Computed values

Crystal, Case, Method, Remark, Result
a free-standing (001) film of 6 cation layers cut from tetragonal (P42/nmc) HfO2, "indexed on a 3.6 × 3.6 × 5.2 Å cell, with 1 × (O replaced by 2 F) on each face per 25 Å² cell", r²SCAN+rVV10, "not checked against measurements; the film left that phase as it relaxed, and what it became depends on the search", "effective coordination number (ECN) in cation layer 1 from the surface, top and bottom averaged 6.1; effective coordination number (ECN) in cation layer 2 from the surface, top and bottom averaged 6.6; effective coordination number (ECN) in cation layer 3 from the surface, top and bottom averaged 6.8"
a free-standing (101) film of 8 cation layers cut from polar orthorhombic (Pca21) ZrO2, "polar axis c, in-plane lattice relaxed, with areas as cut, with 1 × (OH⁻ added on the positive face and H⁺ added on the negative face) per 37 Å² cell", r²SCAN+rVV10, not checked against measurements, CN_eff (cation layer 1 from the polarization's positive face) 5.3; CN_eff (cation layer 2 from the polarization's positive face) 6.9; CN_eff (cation layer 3 from the polarization's positive face) 6.9; CN_eff (cation layer 4 from the polarization's positive face) 6.7; CN_eff (cation layer 5 from the polarization's positive face) 6.7; CN_eff (cation layer 6 from the polarization's positive face) 6.8
"m-Hf0.5Zr0.5O2 (-101) slab in vacuum (P21/c, 8 cation layers)", "Hf/Zr in alternate layers, double-sided adsorption, 5 H2O per side, cell area 35 Å²", r²SCAN+rVV10, not checked against measurements, "effective coordination number (ECN) in cation layer 1 from the surface, top and bottom averaged 6.7; effective coordination number (ECN) in cation layer 2 from the surface, top and bottom averaged 6.8; effective coordination number (ECN) in cation layer 3 from the surface, top and bottom averaged 6.7; effective coordination number (ECN) in cation layer 4 from the surface, top and bottom averaged 6.8"